First-principles data

Formula	Space group	Functional	Average volume per atom [A^3/atom]
In3Al2GaSb6	P31m, trigonal	r²SCAN	32
Pd6Au5Ag	P2/m	GGA-PBEsol	16
NiPt3Ag5	Imm2, orthorhombic	GGA-PBEsol	15
Zn2ZrSn3O10	Cm, monoclinic	GGA-PBEsol	13
BaHfS3	Pnma, orthorhombic	GGA-PBEsol	24
CdHfTiO5	Cmc21, orthorhombic	r²SCAN	13
Mo2N3	Cm, monoclinic	r²SCAN	11
Zr3PdZn2	P4/mmm, tetragonal	PET-OMat-S (machine-learned potential)	19